{"compound": "Pt2Pd3", "system": "(100) thin film, slab thickness ca. 8 Å, Miller indices {211} in the underlying cubic lattice, Zn substitution at the outermost Pd positions", "method": "PBE", "E_vac − EF [eV]": 4.7}
{"compound": "Cu3Se2", "space_group": "P-421m", "system": "(100) surface, 6.2 Å film", "method": "PBE", "E_vac − EF [eV]": 5.2}
{"compound": "2H-LiNbS2", "space_group": "P63/mmc", "system": "(10-10) surface, 8.7 Å film", "method": "PBEsol", "E_vac − EF [eV]": 4.4}
{"compound": "AlB2-type HfB2(11-20) surface", "space_group": "P6/mmm, No. 191", "system": "slab thickness = 10.9 Å", "method": "LDA", "E_vac − EF [eV]": 4.5, "experiment": "HfB2 (P6/mmm): work function 3.5 eV (thermionic emission)"}